SnSi2CGe2 (Cm, No. 8), Bi substitutional on Sn (Bi(Sn)) (next to 2 C), 16.7% Bi-doped by LDA → density of states within about 0.4 eV of the Fermi level 0.186 states/eV per atom
Ge2BiSbTe2Se3 (Cm, No. 8) by PBE+rVV10L (remark: doubtful: it includes the strain energy of another functional's geometry) → energy of formation -0.2 eV/atom
GaAlNAs (P2221, No. 17) by PBE → shear modulus (Hill average) 47.15 GPa, Young's modulus (Hill average) 121.9 GPa, Poisson's ratio (Hill average) 0.292, Vickers hardness (empirical estimate) 7.120 GPa, longitudinal speed of sound in a polycrystal 5.874 km/s, transverse speed of sound in a polycrystal 3.182 km/s
Au (Fm-3m), (111) surface, 14.2 Å film by r2SCAN+D3(BJ) (remark: doubtful) → work function 5.1 eV; vs experiment: work function = 5.3 eV (single crystal, (111) face)